First-principles data

r²SCAN predicts that MgPd$_{6}$Pb [Fm$\bar{3}$m, no. 225] has a phonon-limited resistivity at 300 K of 18 μΩ cm. GGA-PBEsol gives LiYSbAs [P4/nmm, no. 129] a phonon-limited resistivity at 300 K of 18 μΩ cm. r²SCAN predicts that BaMg$_{2}$Ag$_{2}$ [I4/mmm, no. 139] has a phonon-limited resistivity at 300 K of 14 μΩ cm. GGA-PBEsol gives HfAg [P4/nmm, no. 129] a phonon-limited resistivity at 300 K of 15 μΩ cm. GGA-PBEsol predicts that HfCo$_{2}$Si$_{2}$ [I4/mmm, no. 139] has a phonon-limited resistivity at 300 K of 13 μΩ cm. GGA-PBEsol predicts that Y$_{2}$SiBr [P6$_{3}$/mmc, no. 194] has a phonon-limited resistivity at 300 K of 36 μΩ cm. r²SCAN predicts that CsCl-type LuCd has a phonon-limited resistivity at 300 K of 16 μΩ cm. r²SCAN predicts that Sc$_{2}$OsPt [Fm$\bar{3}$m, no. 225] has a phonon-limited resistivity at 300 K of 5 μΩ cm. r²SCAN gives KBaIr$_{4}$Sb$_{4}$ [Cmmm, no. 65] a phonon-limited resistivity at 300 K of 63 μΩ cm. r²SCAN predicts that Mg$_{3}$Rh$_{3}$Pb [R$\bar{3}$m, no. 166] has a phonon-limited resistivity at 300 K of 9 μΩ cm. GGA-PBEsol predicts that LuPdGa2 [Cmcm] has a phonon-limited resistivity at 300 K of 21 μΩ cm. GGA-PBEsol gives Ni$_{3}$InPbS$_{2}$ [R$\bar{3}$m, no. 166] a phonon-limited resistivity at 300 K of 71 μΩ cm. GGA-PBEsol predicts that TcSi [P$\bar{6}$m2, no. 187] has a phonon-limited resistivity at 300 K of 15 μΩ cm. GGA-PBEsol gives TiIn [P4/mmm, no. 123] a phonon-limited resistivity at 300 K of 17 μΩ cm. GGA-PBEsol gives YbCoIn5 [P4/mmm] a phonon-limited resistivity at 300 K of 13 μΩ cm. r²SCAN predicts that TiNbMoB$_{2}$ [Pmc2$_{1}$, no. 26] has a phonon-limited resistivity at 300 K of 11 μΩ cm.